Compound, Symmetry, System, Method, Remark, Result
CoH(PF₃)₄ on Co/Si-terminated CoSi(100) with 5.1 preadsorbed P atoms/nm², -, simulation cell of 1.56 nm² in the surface plane, optB88-vdW//rev-vdW-DF2, the same calculation in rev-vdW-DF2 missed its lab check on clean surfaces, energy of adsorption (negative = exothermic) -0.76 eV; coverage-induced change in adsorption energy from the clean surface (positive if weaker) 0.19 eV
amorphous GaZnO_x (Ga/Zn = 1/2), -, "Ga atom (bonded to 4 O; 3.09 Å from the defect) at an O vacancy with one H 2.4 Å away (charge -1; as H on metal; the missing O was bonded to 1 Ga and 3 Zn; the metals nearest to the vacant site are Zn at 1.6 Å, Ga at 1.8 Å, Zn at 2.0 Å, Zn at 2.5 Å and Zn at 3.5 Å)", r²SCAN, "such values missed their lab check; a learned potential made the glass; metals trap two of the electrons, and in HSE06 such forms are almost never as stable as charge +1", C_Q(⁷¹Ga) 18.0 MHz; EFG asymmetry parameter η 0.50
interstitial molecular N₂ in amorphous In-Ga-Zn-O with In:Ga:Zn of 3:1:2, -, "void-adjacent site where it sits as molecular N₂ in charge state 0, neither N bonded to a metal, E_F at the CBM, relative to N₂ gas", HSE06 (relaxed in HSE06), a learned potential made the glass; not checked against measurements; without dispersion; one site in one model, formation energy at charge 0 0.15 eV
amorphous InGaZnO₄ surface model (OH coverage = 6.9 nm⁻²), -, "band of the bend of OH bonded to Al and In (the higher in wavenumber of 2 such; one mode per cell) at the reacting site after the step O-AlCl2* + H2O → O-AlCl(OH)* + HCl (earlier: AlCl3 monomer binds at O-H and loses Cl as HCl), lateral cell size 1.2 nm²", r2SCAN+rVV10, "such values missed their lab check in r2SCAN+rVV10; one small patch, and a learned potential made the glass; noisy force constants; the product may have lower forms", "vibrational frequency in the harmonic approximation 1141 cm⁻¹; harmonic freq. (deuterated, H → D) 836 cm⁻¹"
ordered In₀.₁₂₅Al₀.₈₇₅N, No. 8, "Pb(Al), ordered compound, not a random alloy, Wyckoff site 2a, 4 × N at d_avg = 1.91 Å", r2SCAN with HSE06 band edges, such peaks were too low in GaN; this method missed its lab check on levels, luminescence band maximum for radiative capture of a hole by the defect with charge 0 2.13 eV
adsorbate-free Ag(111), -, "O atom (in ClMoO2; bonded to Mo) of the adsorbed product of the step MoO2Cl2 → MoO2Cl* + Cl*, θ = 0.87 nm⁻²", RPBE ΔSCF on r2SCAN+rVV10 geometries, not checked against measurements; the product may have lower forms, O 1s binding energy shift relative to O bonded to Mo in gas-phase MoO₂Cl₂ (work function of the adsorbate-free surface added) -4.02 eV
GaN(0001) at θ(Cl) = 0.75 ML with respect to top-layer Ga, -, "etch step *GaCl2 + *N + HF(g) + H2O(g) → *GaCl2-F + *N-H + H2O(g), where F is shared with Ga (HF splitting its H-F bond over GaCl2 and N, with H2O as the proton's relay), lateral cell area of 1.05 nm²", r2SCAN+rVV10, other bonds change too; the polar slab has an unscreened field, zero-point contribution to E_coads of both molecules before reaction 0.17 eV
Al₂O₃, No. 167, "brittle cleavage on a (01-12) plane containing an interstitial hydrogen layer, corundum-type structure, 2.05 H per nm² or 1 per 2 primitive cells of the plane, neutral cell, cut between atomic planes 1.35 Å apart, with O outermost on both sides, with H in the crystal before cleaving", r²SCAN, -, q_Bader(H) -0.09 e; shortest H-Al interatomic distance 1.928 angstrom; local magnetic moment on H 0.37 μB; length increase ΔL perpendicular to the sheet 0.03 angstrom
amorphous InGaO_x (In/Ga = 1/5), -, "O atom (bonded to 1 In and 2 Ga; 2.60 Å from the defect) at an O vacancy holding one H (charge -1; as H on metal; the missing O was bonded to 1 In and 2 Ga; nearest metals Ga at 1.7 Å, In at 1.8 Å, Ga at 2.2 Å, Ga at 3.2 Å and Ga at 3.3 Å)", r²SCAN, "such values missed their lab check; a learned potential made the glass; metals trap two of the electrons, and in HSE06 such forms are almost never as stable as charge +1", C_Q(¹⁷O) 6.12 MHz; EFG asymmetry parameter η 0.46
"breaking of the Mo-O bond in a cluster model of MoO₃, MoO₂(OH)-OMoO₂OH, on reaction with HCl in the aqueous phase", -, "3 additional explicit water molecules, 1 M preassociated etchant, incoming ligand binds to the metal first", r2SCAN-D4/SMD//B3LYP-D4, "this method missed its lab check; the metal has fewer neighbors than in many solids, so may react far more easily than its film; the metal may hold too few waters; ωB97M-V's barriers on metals are below measured ones; forms with a further bridge, which can be much lower, were left out", "overall free-energy barrier ΔG‡ (25 °C, largest climb from the reactants or any earlier minimum) 34.7 kJ/mol; log₁₀(k_TST/s⁻¹) per bond (25 °C, [preassociated etchant] = 1 M) 6.7"
insertion reaction MoI₄ + SiF₂ → Mo(SiF₂I)I₃ in the gas phase, -, -, PW6B95-D3(BJ)//ωB97X-D3(BJ), the same calculation in ωB97M-V missed its lab check on transition metals' reaction enthalpies, enthalpy change of the reaction at 298 K -116.9 kJ/mol
gas-phase dissociative ionization e⁻ + ZnMe(tBu) → ZnMe⁺ + tBu + 2 e⁻, -, -, CCSD(T)//ωB97X-D3(BJ), not checked against measurements, thermochemical threshold at 0 K 10.04 eV
cubic Sc₂O₃, -, "(Vac(O) + F(O)) complex, lowest-energy structure on the migration pathway", GGA-PBEsol, the pair may not be bound; a rival form or path lies close; not checked against measurements, "relaxation volume of the defect with charge +3, electron chemical potential at the VBM 5.4 Å^3; defect relaxation volume in charge state +3 at E_F = E_CBM 8.3 Å^3"
"β-Si₃N₄(0001):F,NH (6.0 and 6.0 nm⁻²)", -, "Cl atom (bonded to Al; accepting an H bond from N) of intact adsorbed AlMe2Cl, θ = 0.67 nm⁻²", PBEsol ΔSCF on r2SCAN+rVV10 geometries, "its lab check passed, but had no case like this", BE(Cl 2p3/2) relative to E_vac of the surface prior to adsorption (single-line experimental calibration) 204.05 eV
reaction Hf(CH3)(Cp)* → Hf(CH3)* + (Cp)* on Hf/N-terminated HfN(100), -, -, rev-vdW-DF2, DFT didn't follow the whole path, "length of the breaking Hf-C bond in the transition state 2.92 angstrom; ν_imag of the transition state (magnitude, slab frozen) 52 cm⁻¹; net charge on the adsorbate at the saddle point (Bader partitioning) -0.65 e; ΔZPE‡ (forward) -0.07 eV"
4H-SiC, -, "(O(C) + Ge(Si)) complex, 4H polytype, charge +1, spin 1/2, on the hexagonal site of C and the quasi-cubic site of Si, about Cs symmetry, nucleus: C with 3 Si at 1.87 to 1.88 Å and 1 Ge at 1.93 Å, 1.93 Å from the atom with the most spin, mean of 2 alike", DD-PBE0 on HSE06 geometries, -, ¹³C isotropic hyperfine parameter a_iso 6.30 MHz; ¹³C anisotropic hyperfine parameter b (A∥ = a + 2b) 3.80 MHz; net spin within the atom's Voronoi cell 0.040 electrons
inward diffusion of N at the Al/Ni-terminated NiAl(110) surface, -, "the most weakly bound atom of an adsorbed layer of 5.7 N atoms/nm² (4 per cell), with the others left on the surface, from its most stable site on the surface to that up to 2.15 Å deep", BEEF-vdW on rescaled rev-vdW-DF2 geometries, not checked against measurements, overall activation energy (no ZPE) 1.56 eV
protolytic elimination of HCl from Ta(CH₃)₃Cl₂ + N₂H₄ to form Ta(NH₂NH)(CH₃)₃Cl in the gas phase, -, -, ωB97M-V//ωB97X-D3(BJ), -, Eckart tunneling correction factor for the highest transition state at 100 °C 1; Eckart tunneling correction factor for the highest transition state at 200 °C 1; Eckart tunneling correction factor for the highest transition state at 300 °C 1; Eckart tunneling correction factor for the highest transition state at 400 °C 1
amorphous InZnO_x (In/Zn = 1/3), -, "O atom (bonded to 4 In at 2.11 to 2.51 Å), quenched sample no. 6, free of defects", r²SCAN, such values missed their lab check; a learned potential made the glass, C_Q(¹⁷O) 1.97 MHz; EFG asymmetry parameter η 0.70
interstitial O near the interface of SiO₂ with the ±c faces of 4H-SiC, -, "5.0 Å into a-SiO₂ from interface 2 (C-face 4H-SiC(000-1)/SiO₂), coordinated by 2 Si in charge state 0, by 2 Si in charge state -2", HSE, one site in one model; the defect moves or rebonds away from this site; its depth differs with its charge, "total spin magnetization in charge state -2 0.00 μB; O–Si bond length, the shortest bond of the O atom, in charge state -2 1.609 angstrom; intrinsic atomic orbital charge, O atom, q = -2 -0.90 e"
near-interface O vacancy in Al₂SiO₅/GaN(0001), -, "3.3 Å into the amorphous Al2SiO5 from interface 1, the Ga face, (0001), of GaN against Al2SiO5, at a site bonded to 2 Al + 1 Si, Fermi level at the VBM of GaN, against O2 molecules", HSE, one site in one model; not checked against measurements, formation energy of the defect with charge q = +1 4.48 eV; formation energy of the defect with charge q = 0 6.20 eV
pristine RuAl(110), -, "ordered monolayer of the amine C8H19N (R-NH2 → RNH2*, R = octyl), 3.99 molecules/nm², 1 per cell", rev-vdW-DF2, this kind of calculation missed its lab check; r2SCAN+rVV10's magnetism here may be an artefact, "coating thickness t (highest atom of the surface before coating to highest atom of the monolayer, H ignored) 8.9 angstrom"
an extra Au atom in amorphous SiO2, -, "charge +3, mean over cells' lowest sites", r²SCAN, a learned potential made the glass; charge or spin leaves the guest in some cells; an electronic state is unsure, net atomic charge of Au from Bader analysis 1.17 e; total magnetization 0.5 μB
heavily doped ZnTe (F-43m) with 3.12% substitution of Zn by Cu ([Cu] = 5.6×10²⁰ cm⁻³), -, "non-SOC calculation, ordered array of charge-neutral dopants, undoped r2SCAN+rVV10 cell parameters", LAK on r2SCAN geometries, not checked against measurements, distance of the Fermi level below the top of the valence band when as many holes are added to the undoped host's rigid bands 0.161 eV; rigid-band DOS at E_F of the host at the same p-type carrier concentration 5.2e+21 per eV per cm³
B solute at the (20-21)[1-210] STGB in hcp Ru, -, "at interstitial sites, 4.18 atoms nm⁻² of solute", r²SCAN, -, "d_min(B-Ru) 2.09 angstrom; boron solute charge by Bader partitioning -0.05 e; Δδ_n (normal expansion, relative to clean GB) 0.20 angstrom"
gaseous Y(OMe)3, -, name: trimethoxoyttrium, binary-encounter-Bethe (BEB) theory on G0W0 levels//ωB97X-D3(BJ), not checked against measurements, total electron-impact ionization cross section at 10 eV 0.0577 Å²; total electron-impact ionization cross section at 12 eV 1.21 Å²; total electron-impact ionization cross section at 15 eV 3.03 Å²; total electron-impact ionization cross section at 20 eV 7.30 Å²; total electron-impact ionization cross section at 30 eV 13.2 Å²; total electron-impact ionization cross section at 50 eV 18.5 Å²
"In-Ga-Zn oxide (amorphous, 3:1:1 metal atomic ratio)", -, "In atom (bonded to 6 O; 2.59 Å from the defect) at interstitial H (charge +1; as a hydroxyl; nearest metals In at 2.4 Å, Zn at 2.5 Å, Zn at 2.6 Å, In at 2.6 Å and In at 2.6 Å)", r²SCAN, "not checked against measurements; a learned potential made the glass; without the cell's charged background, about 0.2 eV higher per unit of positive charge; with the core hole its sign may differ", initial-state In 1s core-level binding energy shift relative to the In average in the defect-free film -0.32 eV; change in the atom's initial-state In 1s binding energy on introducing the defect 0.31 eV
baddeleyite-type HfO₂, -, "(Liᵢ + N(O)) complex, charge -1, spin 1/2, on the O site with 4 Hf at a mean 2.20 Å, about C1 symmetry, nucleus: N with 1 Li at 2.04 Å and 4 Hf at 2.13 to 2.23 Å, part of the defect, 3.95 Å from the atom with the most spin", HSE, this charge is never the stable one, smallest-magnitude principal value of the ¹⁴N hyperfine tensor -0.73 MHz; ¹⁴N principal hyperfine coupling constant (middle by magnitude) -0.95 MHz; largest-magnitude principal value of the ¹⁴N hyperfine tensor -1.06 MHz; core-polarization contribution to the ¹⁴N isotropic hyperfine coupling constant 0.26 MHz
HBr adsorbed on the hydroxylated monoclinic ZrO₂ (001) surface (7.5 bridging OH/nm²), -, "coverage 0.93 per nm², reacted: split into Br (on Zr) and H (on O), 1 Br-H bond opened", rev-vdW-DF2//r2SCAN+rVV10, not checked against measurements; other products may be lower, adsorption energy of the reacted state relative to the gas-phase molecule (negative if exothermic) -1.37 eV
surface reaction CH₃C(CH)(CH₃)NH₂_ads → CH₃C(C)(CH₃)NH₂_ads + H_ads on single-crystal W(110), -, -, rev-vdW-DF2, not checked against measurements, reaction energy with each species adsorbed separately -0.72 eV
"bare Si0.5Ge0.5(100), with buckled dimers (p(2×2))", -, "F atom (bonded to Si of the surface; F-surface Si 1.60 Å; one of 2 alike) of reacted ClF3 (split into Cl (on Ge) and 3 × F (on Si)), coverage 0.82 per nm²", r2SCAN ΔSCF on r2SCAN+rVV10 geometries, one random arrangement of the alloy; other products may be lower, BE(F 1s) relative to E_vac of the surface prior to adsorption (single-line experimental calibration) 690.34 eV
tetragonal rutile SnO₂, -, "(Vac(Sn) + Ta(Sn)) complex, charge -2, spin 1/2, about C1 symmetry, nucleus: Sn with 6 O at 2.06 to 2.08 Å, 3.57 Å from the atom with the most spin", r2SCAN on HSE06 geometries, -, net spin within the atom's Voronoi cell -0.001 electrons